First-principles data

| formula | space group | system | functional | remark | result |
|---|---|---|---|---|---|
| hexagonal Hf₃Cu₄Si₂ | P6̄2m | phosphorus interstitial (Pᵢ) | r²SCAN | - | binding energy of one added P atom -1.17 eV; volume that one added P atom takes up 20.3 Å³; change of the cell's net moment with one P atom added 0.00 μB |
| Gd3Y13O24 | P1 | interstitial P | r²SCAN | - | binding energy of one added P atom -4.35 eV; volume that one added P atom takes up 14.9 Å³; change of the cell's net moment with one P atom added -1 μB |
| TaW7 | P4/mmm | interstitial P | r²SCAN | - | binding energy of one added P atom -4.50 eV; volume that one added P atom takes up 21.0 Å³; change of the cell's net moment with one P atom added 0.00 μB |
| monoclinic Y₃Zn₇Ga₄ | C2/m | phosphorus interstitial (Pᵢ) | r²SCAN | with the framework broken | binding energy of one added P atom 0.00 eV |
| V2GaC | P63/mmc | interstitial P | r²SCAN | - | binding energy of one added P atom -2.58 eV; volume that one added P atom takes up 12.2 Å³; change of the cell's net moment with one P atom added 0.00 μB |
| CoGa2Al6 | P-62m | interstitial P | r²SCAN | with the framework broken | binding energy of one added P atom 0.38 eV |
| orthorhombic Mo₃Pd₁₃ | Amm2 | phosphorus interstitial (Pᵢ) | r²SCAN | - | binding energy of one added P atom 0.15 eV; volume that one added P atom takes up 21.0 Å³; change of the cell's net moment with one P atom added 0.00 μB |
| hexagonal W₅N₆ | P6₃/mcm | phosphorus interstitial (Pᵢ) | r²SCAN | - | binding energy of one added P atom -4.55 eV; volume that one added P atom takes up 9.9 Å³; change of the cell's net moment with one P atom added 0.00 μB |
| tetragonal Fe₆CoSi | P4/mmm | phosphorus interstitial (Pᵢ) | r²SCAN | - | binding energy of one added P atom -2.60 eV; volume that one added P atom takes up 22.8 Å³; change of the cell's net moment with one P atom added -0.14 μB |
| monoclinic ScHf₅N₆ | C2/m | phosphorus interstitial (Pᵢ) | r²SCAN | with one N atom pushed out of its site | binding energy of one added P atom -5.97 eV; volume that one added P atom takes up 21.2 Å³ |
| D03 Ta3W | Fm-3m | interstitial P | r²SCAN | - | binding energy of one added P atom -0.97 eV; volume that one added P atom takes up 19.7 Å³; change of the cell's net moment with one P atom added 0.00 μB |
| thortveitite-type Sc2Ge2O7 | C2/m | interstitial P | r²SCAN | with the framework broken | binding energy of one added P atom -3.74 eV |
| tetragonal MnNi₄ | I4/m | phosphorus interstitial (Pᵢ) | r²SCAN | with the framework broken | binding energy of one added P atom -0.82 eV |